We ran ωB97X-D3(BJ) on the homogeneous gas reaction in which PtCl2(CO) oxidatively adds CH3CH2I to afford Pt(C2H5)Cl2I(CO) and found that its Hirshfeld charge at the Pt center of the product is 0.46 e.